{"formula": "amorphous HfO2 with 6.7 OH per 100 Å² of surface", "case": "reaction O-H* + HfCl4 → O-HfCl3* + HCl at a full inhibitor layer of benzoic acid (bound by PhCOOH + OH* → C7H5O2* + H2O; 5.0 per nm²), 1.19 nm² periodic slab, gas held at 10 Pa", "xc": "transition-state theory on HSE06-D3(BJ)//r²SCAN+rVV10", "remark": "not checked against measurements; from a constrained structure, not a true saddle; one patch of a glass that a learned potential made; the final products' energy is unknown; with estimated vibrations", "log10 of the net rate per site in s⁻¹ at 150 °C, ignoring competing reactions": -43.6, "log10 of the net rate per site in s⁻¹ at 250 °C, ignoring competing reactions": -35.5, "log10 of the net rate per site in s⁻¹ at 350 °C, ignoring competing reactions": -30.0}